Computed values

According to r2SCAN meta-GGA, CuReN2 (space group P63/mmc) has a maximum zone-center phonon frequency without the nonanalytic correction of 898 1/cm.
At the r2SCAN meta-GGA level, CuBa2NaO3 (space group P4/mmm) shows a maximum zone-center phonon frequency without the nonanalytic correction of 624 1/cm.
According to r2SCAN meta-GGA, TlTi2F7 (space group I4/mmm) has a maximum zone-center phonon frequency without the nonanalytic correction of 757 1/cm.
According to r2SCAN+rVV10, beta-chromium oxyhydroxide (space group Pmn2_1) has a maximum zone-center phonon frequency without the nonanalytic correction of 2400 1/cm.